Simulation summary

1. Al4 cluster on H-terminated Si(111) (one H per top Si atom), lowest form found, unreacted with the surface: r²SCAN+rVV10 (remark: this method missed its lab check; the intact adatom is only metastable; rests on an intact structure that is metastable against reacting with the surface; the flat form may be barely stable, or a saddle; the flat form isn't level) binding energy per atom relative to isolated adatoms (positive = bound) 1.09 eV, detachment energy of one atom to an isolated adatom 2.13 eV